PrNi<sub>2</sub>As<sub>2</sub> [P4/nmm] by a learned potential, at 300 K with vibrations, on a structure that the potential relaxed and DFT didn't => volume at 300 K with vibrations by a learned potential 16.55 Å³ per atom
LiBaP [P6<sub>3</sub>/mmc] by r2SCAN => density 3.78 g/cm³, energy above competing phases -40 meV/atom, cohesive energy 3.44 eV/atom
GeNa₂S₄Zn [C2/c, No. 15] by r2SCAN => formation energy -0.97 eV/atom
Pt<sub>3</sub>HgGa<sub>2</sub> [P6/mmm] by r2SCAN => phonon-limited resistivity at 300 K along the best direction 5.76 μΩ cm, ratio of the highest to the lowest resistivity by direction 4.37, phonon-limited resistivity at 77 K by Ziman's formula in r2SCAN 2.46 μΩ cm, rise of the phonon-limited resistivity with temperature at 300 K in r2SCAN 0.35 % per K, Drude lifetime of the electrons at 300 K in r2SCAN 12.0 fs, plasma energy in r2SCAN 5.87 eV
LiIn<sub>2</sub>Pb [P4/mmm] by r2SCAN => volume 24.6 Å³/atom
LaOs3Si2 [P6/mmm] by r2SCAN (remark: the magnetic order is undecided) => largest atomic moment 0.25 μB, magnetisation 0.00 T, size of the spin polarisation at Fermi level 0.0 %, lead of parallel spins over the best other order -1 meV per magnetic atom
Na<sub>2</sub>W<sub>2</sub>O<sub>7</sub> [Cmce] by r2SCAN => static dielectric constant 8.6 [observed: static permittivity = 8.1 (ceramic, microwave frequency)]
alpha-ZrI<sub>2</sub> by r2SCAN+rVV10 => electron effective mass 1.07 m_e
Li2NiCoO4 [P2/m] by HSE06 => band gap by HSE06 1.63 eV
CuPSe [Cmc2<sub>1</sub>] by r2SCAN (remark: without LO-TO splitting) => highest zone-center phonon 453 cm-1
PtTeI [Pmmn] by r2SCAN+rVV10 => density 8.64 g/cm³, energy above competing phases 15 meV/atom, cohesive energy 3.70 eV/atom, states at Fermi level 0.28 per eV per atom
SnICl [Pnma] by r2SCAN+rVV10 with independent particles and HSE06's gap, at long wavelengths => long-wave birefringence by independent particles 0.251, long-wave refractive index by independent particles 2.49
Be(N<sub>3</sub>)Cl [C2/m] by r2SCAN+rVV10 => static dielectric constant 3.8
orthorhombic WP by r2SCAN => magnetic moment 0.00 μB/atom
MgPd2Al [Fm-3m] by r2SCAN => density 7.40 g/cm³, energy above competing phases -2 meV/atom, cohesive energy 4.21 eV/atom, states at Fermi level 0.36 per eV per atom
KCu<sub>4</sub>Se<sub>3</sub> [P4/mmm] by r2SCAN+rVV10 => width of the clear window above the lowest plasmon 0.35 eV, width of the hyperbolic range of photon energy 0.00 eV, chroma C* 4, lightness L* 53, redness a* -3, yellowness b* -2
Ca<sub>2</sub>CuFeO<sub>6</sub> [R-3] by r2SCAN+U => magnetic moment 0.00 μB/atom
TiSb<sub>2</sub>O<sub>5</sub> [Imm2] by r2SCAN+rVV10 => formation energy -2.05 eV/atom
RbGeCl<sub>2</sub>F [P2<sub>1</sub>/m] by r2SCAN+rVV10 => formation energy -1.89 eV/atom
TiCuP [Pnma] by r2SCAN => density 6.04 g/cm³, energy above competing phases 82 meV/atom, cohesive energy 4.78 eV/atom, states at Fermi level 0.22 per eV per atom
Na4Si3B3O12Cl [P-43n] by r2SCAN, of the electrons alone, at long wavelengths => birefringence 0.000, refractive index 1.535
HfS<sub>2</sub> [Fd-3m] by r2SCAN+rVV10 => density 5.93 g/cm³, energy above competing phases 9 meV/atom, cohesive energy 6.08 eV/atom [observed: HfS2 (hexagonal, P-3m1): density = 6.03 g/cm³ (theoretical density)]
YbAuSb [P6<sub>3</sub>mc] by PBEsol => magnetic moment 0.00 μB/atom
Zn3ScGaO6 [R3m] by r2SCAN => calculated least direct gap 2.14 eV